DFT results

With r²SCAN+rVV10, we obtain for Mg2NaCsSb2 (P4mm, no. 99) an average Bader volume per Cs atom of 44.0 Å^3, an average Bader volume per Na atom of 12.9 Å^3, an average Bader volume per Mg atom of 7.7 Å^3 and an average Bader volume per Sb atom of 64.2 Å^3.
Calculations on Fr3Cd2Cl7 (I4/mmm) with r²SCAN+rVV10 yield an average Bader volume per Fr atom of 41.5 Å^3, an average Bader volume per Cd atom of 15.6 Å^3 and an average Bader volume per Cl atom of 31.0 Å^3.
With r²SCAN+rVV10, we obtain for SnBaSb (P-6m2, no. 187) an average Bader volume per Ba atom of 30.1 Å^3, an average Bader volume per Sn atom of 36.9 Å^3 and an average Bader volume per Sb atom of 40.9 Å^3.
With r²SCAN+U, we obtain for Pu3Br3Cl4 (I-43d, no. 220) an average Bader volume per Pu atom of 22.7 Å^3, an average Bader volume per Br atom of 33.5 Å^3 and an average Bader volume per Cl atom of 28.4 Å^3.
With DFT (r2SCAN), we obtain for Bi3InRh4Sr2 (P-4m2, no. 115) an average Bader volume per Sr atom of 19.5 Å^3, an average Bader volume per Rh atom of 23.7 Å^3, an average Bader volume per In atom of 21.4 Å^3 and an average Bader volume per Bi atom of 26.6 Å^3.
Calculations on SnIn3Pd12 (P4/mmm, no. 123) with DFT (r2SCAN) yield an average Bader volume per Pd atom of 16.4 Å^3, an average Bader volume per In atom of 14.6 Å^3 and an average Bader volume per Sn atom of 15.3 Å^3.
With DFT (r2SCAN), we obtain for Ni2YAs2 (I4/mmm, no. 139) an average Bader volume per Y atom of 15.2 Å^3, an average Bader volume per Ni atom of 12.8 Å^3 and an average Bader volume per As atom of 19.3 Å^3.
Calculations on Ag2La8C (C2/m, no. 12) with DFT (r2SCAN) yield an average Bader volume per La atom of 32.6 Å^3, an average Bader volume per Ag atom of 35.1 Å^3 and an average Bader volume per C atom of 18.9 Å^3.
Calculations on VCs2S3 (Cmcm, no. 63) with r²SCAN+rVV10 yield an average Bader volume per Cs atom of 36.8 Å^3, an average Bader volume per V atom of 9.8 Å^3 and an average Bader volume per S atom of 31.9 Å^3.
With r²SCAN+rVV10, we obtain for HfAgCsS3 (P21/m, no. 11) an average Bader volume per Cs atom of 35.6 Å^3, an average Bader volume per Ag atom of 18.3 Å^3, an average Bader volume per Hf atom of 12.4 Å^3 and an average Bader volume per S atom of 28.3 Å^3.
Calculations on GaFe2Zr2 (P4/mbm, no. 127) with DFT (r2SCAN) yield an average Bader volume per Zr atom of 14.9 Å^3, an average Bader volume per Fe atom of 16.9 Å^3 and an average Bader volume per Ga atom of 20.8 Å^3.
With r²SCAN+rVV10, we obtain for Mg4MnTe4Se (I-4) an average Bader volume per Mg atom of 7.4 Å^3, an average Bader volume per Mn atom of 17.2 Å^3, an average Bader volume per Te atom of 54.7 Å^3 and an average Bader volume per Se atom of 48.0 Å^3.
Calculations on CrTi2Ge2 (P4/mbm, no. 127) with DFT (r2SCAN) yield an average Bader volume per Ti atom of 11.2 Å^3, an average Bader volume per Cr atom of 14.6 Å^3 and an average Bader volume per Ge atom of 20.3 Å^3.
With r²SCAN+U+rVV10, we obtain for RbNaFe2I8 (P-3) an average Bader volume per Rb atom of 34.5 Å^3, an average Bader volume per Na atom of 9.9 Å^3, an average Bader volume per Fe atom of 14.2 Å^3 and an average Bader volume per I atom of 51.4 Å^3.
With DFT (r2SCAN), we obtain for Ga2AuSc (Cmcm, no. 63) an average Bader volume per Sc atom of 11.9 Å^3, an average Bader volume per Au atom of 24.5 Å^3 and an average Bader volume per Ga atom of 16.9 Å^3.
With DFT (r2SCAN), we obtain for TiMoC2 (R3m) an average Bader volume per Ti atom of 7.8 Å^3, an average Bader volume per Mo atom of 11.3 Å^3 and an average Bader volume per C atom of 11.0 Å^3.
With DFT (r2SCAN), we obtain for FeTbGe2 (P21/m, no. 11) an average Bader volume per Tb atom of 17.7 Å^3, an average Bader volume per Fe atom of 13.6 Å^3 and an average Bader volume per Ge atom of 20.9 Å^3.
Calculations on Cs3InS3O12 (R3c, no. 161) with DFT (r2SCAN) yield an average Bader volume per Cs atom of 36.6 Å^3, an average Bader volume per In atom of 11.4 Å^3, an average Bader volume per S atom of 3.5 Å^3 and an average Bader volume per O atom of 16.8 Å^3.
Calculations on Ni9LaCa2 (R-3m, no. 166) with DFT (r2SCAN) yield an average Bader volume per Ca atom of 12.4 Å^3, an average Bader volume per La atom of 19.3 Å^3 and an average Bader volume per Ni atom of 14.4 Å^3.
With DFT (r2SCAN), we obtain for InKSiF6 (P312, no. 149) an average Bader volume per K atom of 19.7 Å^3, an average Bader volume per In atom of 33.4 Å^3, an average Bader volume per Si atom of 2.3 Å^3 and an average Bader volume per F atom of 15.9 Å^3.
Calculations on Ba2AgPtO6 (I4/m) with DFT (r2SCAN) yield an average Bader volume per Ag atom of 14.3 Å^3, an average Bader volume per Ba atom of 22.2 Å^3, an average Bader volume per Pt atom of 11.1 Å^3 and an average Bader volume per O atom of 12.5 Å^3.
With DFT (r2SCAN), we obtain for Fe6ZrGe6 (P6/mmm, no. 191) an average Bader volume per Zr atom of 14.0 Å^3, an average Bader volume per Fe atom of 11.4 Å^3 and an average Bader volume per Ge atom of 16.4 Å^3.
With DFT (r2SCAN), we obtain for InZnLiF6 (P42nm, no. 102) an average Bader volume per Li atom of 3.0 Å^3, an average Bader volume per Zn atom of 8.6 Å^3, an average Bader volume per In atom of 11.2 Å^3 and an average Bader volume per F atom of 14.1 Å^3.
Calculations on Ba2Mn2F11 (P32) with r²SCAN+U yield an average Bader volume per Ba atom of 24.2 Å^3, an average Bader volume per Mn atom of 6.9 Å^3 and an average Bader volume per F atom of 13.9 Å^3.
Calculations on Y2Nb2GeSi (P4mm) with DFT (r2SCAN) yield an average Bader volume per Y atom of 17.4 Å^3, an average Bader volume per Nb atom of 17.8 Å^3, an average Bader volume per Ge atom of 28.1 Å^3 and an average Bader volume per Si atom of 27.7 Å^3.
With r²SCAN+rVV10, we obtain for SrPdBi3 (Pmn21) an average Bader volume per Sr atom of 21.1 Å^3, an average Bader volume per Pd atom of 23.5 Å^3 and an average Bader volume per Bi atom of 34.5 Å^3.
With DFT (r2SCAN), we obtain for Zn2MgAs2 (P-3m1, no. 164) an average Bader volume per Mg atom of 6.6 Å^3, an average Bader volume per Zn atom of 14.3 Å^3 and an average Bader volume per As atom of 29.9 Å^3.
With r²SCAN+rVV10, we obtain for 3R-Ta2CS2 an average Bader volume per Ta atom of 11.3 Å^3, an average Bader volume per C atom of 11.9 Å^3 and an average Bader volume per S atom of 22.8 Å^3.
With DFT (r2SCAN), we obtain for SrCaPd4Ge2 (P-6m2) an average Bader volume per Sr atom of 19.8 Å^3, an average Bader volume per Ca atom of 14.1 Å^3, an average Bader volume per Pd atom of 22.4 Å^3 and an average Bader volume per Ge atom of 20.9 Å^3.
Calculations on PdHgRbBr5 (C2/c, no. 15) with r²SCAN+rVV10 yield an average Bader volume per Rb atom of 28.8 Å^3, an average Bader volume per Hg atom of 26.4 Å^3, an average Bader volume per Pd atom of 19.0 Å^3 and an average Bader volume per Br atom of 36.7 Å^3.
Calculations on TaNb14Ir (Cmmm) with DFT (r2SCAN) yield an average Bader volume per Ta atom of 18.1 Å^3, an average Bader volume per Nb atom of 17.2 Å^3 and an average Bader volume per Ir atom of 23.4 Å^3.
With r²SCAN+U, we obtain for A-site-ordered perovskite Fe4Cu3ErO12 an average Bader volume per Er atom of 12.3 Å^3, an average Bader volume per Cu atom of 9.2 Å^3, an average Bader volume per Fe atom of 7.2 Å^3 and an average Bader volume per O atom of 10.9 Å^3.